Calculations on vanadium substituting for Al in ordered In₀.₂₅Al₀.₇₅P [P4̄3m, #215] (an ordered alloy) with r2SCAN with HSE06 band edges (remark: such peaks were too low in GaN; this method missed its lab check on levels) yield a peak photon energy emitted if electron capture by the +1 charge state is radiative of 1.74 eV.
With r2SCAN with HSE06 band edges, we obtain for the Pd interstitial (Pdᵢ) in ordered AlSb₀.₁₂₅As₀.₈₇₅ [F4̄3m, #216] (an ordered alloy) (remark: a lower state may be missing; such peaks were too low in GaN) a peak photon energy emitted if electron capture by the +1 charge state is radiative of 1.18 eV.
With r2SCAN with HSE06 band edges, we obtain for Pt substituting for W (PtW) in WO₃ [P2₁/c, #14] (remark: such peaks were too low in GaN) a photoluminescence peak energy for radiative recombination of a valence-band hole with the defect in charge state -2 of 0.89 eV.
With r2SCAN with HSE06 band edges, we obtain for the Au interstitial (Auᵢ) in Ta₃N₅ [Cmcm, #63] (remark: a lower state may be missing; such peaks were too low in GaN) a peak photon energy emitted if electron capture by the +3 charge state is radiative of 0.72 eV.
Calculations on Ru substituting for Ga (RuGa) in luzonite-type Ga₀.₇₅Al₀.₂₅As (an ordered alloy) with r2SCAN with HSE06 band edges (remark: such peaks were too low in GaN) yield a peak photon energy emitted if electron capture by the +1 charge state is radiative of 0.72 eV.
With r2SCAN with HSE06 band edges, we obtain for the Fe interstitial (Feᵢ) in B-Nb₂O₅ (remark: a lower state may be missing; such peaks were too low in GaN) a photoluminescence peak energy for radiative recombination of a valence-band hole with the defect in charge state +2 of 1.68 eV.
With r2SCAN with HSE06 band edges, we obtain for interstitial Pd in rutile GeO2 [P42/mnm] (remark: a lower state may be missing; an unsure finite-size correction; such peaks were too low in GaN) a peak photon energy emitted if electron capture by the +3 charge state is radiative of 0.85 eV.
With r2SCAN with HSE06 band edges, we obtain for Sb substituting for Al (SbAl) in MgAl₂O₄ spinel (remark: such peaks were too low in GaN) a photoluminescence peak energy for radiative recombination of a valence-band hole with the defect in charge state 0 of 2.61 eV.
Calculations on Cr substituting for Ta (CrTa) in Aurivillius-phase SrBi₂Ta₂O₉ [Cmc2₁, #36] with r2SCAN with HSE06 band edges (remark: a charge may not be stable; such peaks were too low in GaN; this method missed its lab check on levels) yield a peak photon energy emitted if electron capture by the 0 charge state is radiative of 1.03 eV.
With r2SCAN with HSE06 band edges, we obtain for Ti substituting for Cu (TiCu) in cuprite Cu₂O (remark: such peaks were too low in GaN; this method missed its lab check on levels) a photoluminescence peak energy for radiative recombination of a valence-band hole with the defect in charge state 0 of 0.63 eV.
With r2SCAN+rVV10 with HSE06 band edges, we obtain for vanadium substituting for As in As₂Se₃ [C2/m, #12] (on the 4i site with 6 Se neighbours at a mean 2.68 Å) (remark: a charge may not be stable; such peaks were too low in GaN; this method missed its lab check on levels) a photoluminescence peak energy for radiative recombination of a valence-band hole with the defect in charge state -1 of 0.65 eV.
Calculations on the Mn interstitial (Mnᵢ) in ordered Sc₀.₁₂₅Al₀.₈₇₅N [Cm, #8] (an ordered alloy) with r2SCAN with HSE06 band edges (remark: a lower state may be missing; such peaks were too low in GaN) yield a photoluminescence peak energy for radiative recombination of a valence-band hole with the defect in charge state +1 of 2.51 eV.
Calculations on Pd substituting for Ge (PdGe) in ordered GeSe₀.₂₅S₀.₇₅ [P1̄, #2] (an ordered alloy, on the 2i site with 2 S + 1 Se neighbours at a mean 2.48 Å) with r2SCAN+rVV10 with HSE06 band edges (remark: a charge may not be stable; such peaks were too low in GaN) yield a photoluminescence peak energy for radiative recombination of a valence-band hole with the defect in charge state -2 of 0.57 eV.
Calculations on Ce substituting for B (CeB) in cubic BN with r2SCAN with HSE06 band edges (remark: not converged with the cell's size; such peaks were too low in GaN; not checked against measurements) yield a photoluminescence peak energy for radiative recombination of a valence-band hole with the defect in charge state 0 of 3.52 eV.
Calculations on Ag on Ti's site in cubic SrTiO3 [Pm-3m] with r2SCAN with HSE06 band edges (remark: such peaks were too low in GaN) yield a photoluminescence peak energy for radiative recombination of a valence-band hole with the defect in charge state -2 of 1.08 eV.
Calculations on C substituting for Al (CAl) in ordered Ga₀.₅Al₀.₅Sb [P4̄m2, #115] (an ordered alloy) with r2SCAN+rVV10 with HSE06 band edges (remark: such peaks were too low in GaN; this method missed its lab check on levels) yield a photoluminescence peak energy for radiative recombination of a valence-band hole with the defect in charge state 0 of 0.59 eV.
With r2SCAN with HSE06 band edges + a polaron self-interaction correction, we obtain for In substituting for Al (InAl) in rhombohedral LaAlO₃ (remark: such peaks were too low in GaN) a peak photon energy emitted if electron capture by the +1 charge state is radiative of 3.78 eV.
Calculations on the P interstitial (Pᵢ) in cubic La₂O₃ [Ia3̄, #206] with r2SCAN with HSE06 band edges (remark: a lower state may be missing; such peaks were too low in GaN) yield a photoluminescence peak energy for radiative recombination of a valence-band hole with the defect in charge state -1 of 1.41 eV.
With r2SCAN with HSE06 band edges, we obtain for the Ti interstitial (Tiᵢ) in Al₇BN₈ [Cm, #8] (an ordered alloy) (remark: a lower state may be missing; the guest may have taken a host atom's site; a charge may not be stable; such peaks were too low in GaN) a photoluminescence peak energy for radiative recombination of a valence-band hole with the defect in charge state +1 of 2.46 eV.
Calculations on the Mn interstitial (Mnᵢ) in GeAsSe [Pnna, #52] with r2SCAN+rVV10 with HSE06 band edges (remark: a lower state may be missing; a charge may not be stable; such peaks were too low in GaN) yield a photoluminescence peak energy for radiative recombination of a valence-band hole with the defect in charge state +1 of 0.67 eV.
Calculations on the Fe interstitial (Feᵢ) in CuAu-I Ga₀.₅Al₀.₅As (an ordered alloy) with r2SCAN with HSE06 band edges (remark: a lower state may be missing; such peaks were too low in GaN) yield a photoluminescence peak energy for radiative recombination of a valence-band hole with the defect in charge state 0 of 0.91 eV.
With r2SCAN with HSE06 band edges, we obtain for Sb substituting for Zn (SbZn) in ordered Mg₀.₂₅Zn₀.₇₅Se [P4̄3m, #215] (an ordered alloy) (remark: such peaks were too low in GaN) a photoluminescence peak energy for radiative recombination of a valence-band hole with the defect in charge state 0 of 1.20 eV.
Calculations on Pd substituting for Hf (PdHf) in 1T-HfS₂ [P3̄m1, #164] with r2SCAN+rVV10 with HSE06 band edges (remark: a lower state may be missing; such peaks were too low in GaN) yield a photoluminescence peak energy for radiative recombination of a valence-band hole with the defect in charge state -1 of 0.66 eV.
With r2SCAN with HSE06 band edges, we obtain for the Ni interstitial (Niᵢ) in YAG (Y₃Al₅O₁₂) (remark: a lower state may be missing; such peaks were too low in GaN) a peak photon energy emitted if electron capture by the +2 charge state is radiative of 1.35 eV.